Simulation summary

Task: estimate the PET-OMAD-S (machine-learned potential) result for Pb4 S4 Se1 Sn4 Te3 (space group I4/mmm, no. 139) (remark: doubtful: the cell and its end members may not have kept one structure).
Answer: formation energy referenced to the P4/mmm phases of PbSnSSe and PbSnSTe 1.128 meV per atom